Computed values

| compound | symmetry | case | theory | result |
|---|---|---|---|---|
| rhombohedral Br6 Cd1 K4 | R3̄c, no. 167 | neutral Br vacancy, 44-atom cell | r²SCAN | largest displacement magnitude among host-lattice atoms 0.318 Å |
| Cu3Au-type MnNi₃ | - | Be on the Mn site, 1 in 8 | r²SCAN | density of states N(E) averaged over approximately E_F ± 0.4 eV 0.659 states/eV per atom; spin polarization near E_F -30.26 %; total magnetization of the cell 39.76 μB; largest local magnetic moment (spin contribution) 3.638 μB |